{"compound": "bcc metallic lithium", "method": "WC", "density of states within about 0.4 eV of the Fermi level [states/eV per atom]": 0.485}
{"compound": "rock-salt ZrN", "space_group": "Fm-3m", "method": "RPBE", "density of states within about 0.4 eV of the Fermi level [states/eV per atom]": 0.318}
{"compound": "tetragonal TiNiSi2", "space_group": "P4/mmm, #123", "system": "neutral Si-on-Ni antisite defect, 32 atoms per supercell", "method": "DFT (LDA)", "density of states within about 0.4 eV of the Fermi level [states/eV per atom]": 0.479}
{"compound": "orthorhombic hafnium digermanide (HfGe2)", "space_group": "Cmcm, #63", "method": "DFT (r2SCAN)", "density of states within about 0.4 eV of the Fermi level [states/eV per atom]": 0.272}
{"compound": "rhombohedral Mo6SnS8", "space_group": "R-3, #148", "system": "neutral S monovacancy (3-fold site), 30 atoms per supercell", "method": "DFT (r2SCAN)", "remark": "doubtful: the average over energy may be far from the value at the Fermi level itself, and can even change the other way", "density of states within about 0.4 eV of the Fermi level [states/eV per atom]": 0.471}
{"compound": "ε-iron", "method": "DFT-PBEsol", "remark": "doubtful", "density of states within about 0.4 eV of the Fermi level [states/eV per atom]": 1.246}
{"compound": "Cs2RbAgF6", "space_group": "Fm-3m", "system": "neutral Cs-on-Rb antisite, 40-atom cell", "method": "DFT (r2SCAN)", "remark": "doubtful: the average over energy may be far from the value at the Fermi level itself, and can even change the other way", "density of states within about 0.4 eV of the Fermi level [states/eV per atom]": 0.533}
{"compound": "ordered Hf0.5Ti0.5SSe", "system": "In-for-Hf substitution in a sheet, 25% In doping", "method": "DFT (r2SCAN)", "density of states within about 0.4 eV of the Fermi level [states/eV per atom]": 0.142}
{"compound": "MoSi5C6", "space_group": "Cm", "system": "P substituting for C (site 6 of 6), 1 in 18", "method": "DFT-PBEsol", "density of states within about 0.4 eV of the Fermi level [states/eV per atom]": 0.159}
{"compound": "monoclinic Si6GeCSn4", "space_group": "Pm, #6", "method": "AM05", "remark": "doubtful", "density of states within about 0.4 eV of the Fermi level [states/eV per atom]": 0.186}
{"compound": "Mn2IrPt", "space_group": "C2/m", "method": "DFT (LDA)", "remark": "not the ground state", "density of states within about 0.4 eV of the Fermi level [states/eV per atom]": 1.238, "spin polarisation near the Fermi level [%]": 14.32, "largest spin moment on one atom [μB]": 1.283}
{"compound": "orthorhombic Hf2Mo2CN", "space_group": "Cmmm, #65", "system": "S-for-N substitution, substituted fraction x = 1/4", "method": "DFT-PBE", "density of states within about 0.4 eV of the Fermi level [states/eV per atom]": 0.623}
{"compound": "κ-carbide Fe3AlC", "method": "AM05", "density of states within about 0.4 eV of the Fermi level [states/eV per atom]": 1.047, "spin polarisation near the Fermi level [%]": -33.24, "largest spin moment on one atom [μB]": 0.595}
{"compound": "rhombohedral Ni4AuCuSn2", "space_group": "R-3m, #166", "method": "DFT-PBEsol", "density of states within about 0.4 eV of the Fermi level [states/eV per atom]": 0.532}
{"compound": "trigonal Nb2CN", "space_group": "P-3m1, #164", "system": "+2% biaxial strain in the (0001) plane", "method": "DFT-PBEsol", "density of states within about 0.4 eV of the Fermi level [states/eV per atom]": 0.427}
{"compound": "PbSi5", "space_group": "P3m1", "method": "DFT (LDA)", "density of states within about 0.4 eV of the Fermi level [states/eV per atom]": 0.140}
{"compound": "ZrCo6Ge6", "space_group": "P-31m", "system": "Bi substituting for Ge (site 3 of 3), 1 in 18", "method": "PBE+rVV10L", "density of states within about 0.4 eV of the Fermi level [states/eV per atom]": 0.776}
{"compound": "orthorhombic In2Al2N3P", "space_group": "Pmm2, #25", "system": "Ge-for-N substitution (site 1 of 3), 8.33% Ge doping", "method": "DFT-PBEsol", "density of states within about 0.4 eV of the Fermi level [states/eV per atom]": 0.117}
{"compound": "NbSiAs", "space_group": "P4/nmm", "system": "Al substituting for Si, 1 in 8", "method": "DFT-PBEsol", "density of states within about 0.4 eV of the Fermi level [states/eV per atom]": 0.240}
{"compound": "hexagonal ZrMoN2", "space_group": "P-6m2, #187", "system": "neutral Zr-on-Mo antisite defect, 36 atoms per supercell", "method": "WC", "density of states within about 0.4 eV of the Fermi level [states/eV per atom]": 0.248}
{"compound": "orthorhombic TaNb2N3", "space_group": "Amm2, #38", "method": "MS2", "density of states within about 0.4 eV of the Fermi level [states/eV per atom]": 0.084}
{"compound": "CoCuSi4", "space_group": "R-3m", "system": "As substituting for Si (10-fold site), under +4.5% of biaxial strain in the (0001) plane ({111} on the underlying cubic axes), 1 in 16", "method": "DFT-PBE", "density of states within about 0.4 eV of the Fermi level [states/eV per atom]": 0.338}
{"compound": "hexagonal NbW2MoS8", "space_group": "P-6m2, #187", "system": "Sb-for-S substitution (site 4 of 4), 12.5% Sb doping", "method": "SCAN", "remark": "doubtful", "density of states within about 0.4 eV of the Fermi level [states/eV per atom]": 0.108}
{"compound": "hexagonal ScTaInC", "space_group": "P-6m2, #187", "system": "neutral Ta monovacancy, 32 atoms per supercell", "method": "DFT-PBE", "density of states within about 0.4 eV of the Fermi level [states/eV per atom]": 0.498}
{"compound": "SrAgNiAs2", "space_group": "I-4m2", "system": "P substituting for As, under +2% of biaxial strain in the (001) plane, 25% P", "method": "DFT (r2SCAN)", "density of states within about 0.4 eV of the Fermi level [states/eV per atom]": 0.354}
{"compound": "tetragonal ordered NiCuAl1.5In0.5", "space_group": "I4mm, #107", "method": "DFT-PBE", "density of states within about 0.4 eV of the Fermi level [states/eV per atom]": 0.231, "energy of mixing from NiCuAl2 and NiCuIn2 in the P4/mmm structure [meV/atom]": 30.25}
{"compound": "tetragonal Cu4TiP2As2", "space_group": "P4/mmm, #123", "system": "neutral P monovacancy (8-fold site), 36 atoms per supercell", "method": "optB88-vdW", "density of states within about 0.4 eV of the Fermi level [states/eV per atom]": 0.431}
{"compound": "rhombohedral Ti2CO", "space_group": "R-3m, #166", "system": "Hf-for-Ti substitution, 12.5% Hf doping", "method": "DFT-PBEsol", "density of states within about 0.4 eV of the Fermi level [states/eV per atom]": 0.395}
{"compound": "PbGe3", "space_group": "P63mc", "system": "Ga substituting for Pb, 1 in 8", "method": "DFT-PBE", "remark": "doubtful", "density of states within about 0.4 eV of the Fermi level [states/eV per atom]": 0.139}
{"compound": "orthorhombic Mg14ZnGa", "space_group": "Amm2, #38", "method": "DFT-PBE", "density of states within about 0.4 eV of the Fermi level [states/eV per atom]": 0.399}
{"compound": "trigonal NbW2MoSe8", "space_group": "P3m1, #156", "system": "Sb-for-W substitution (site 2 of 2), substituted fraction x = 1/8", "method": "DFT-PBEsol", "remark": "doubtful", "density of states within about 0.4 eV of the Fermi level [states/eV per atom]": 0.295}
{"compound": "rhombohedral Al2NP", "space_group": "R-3m, #166", "method": "DFT (r2SCAN)", "density of states within about 0.4 eV of the Fermi level [states/eV per atom]": 0.168}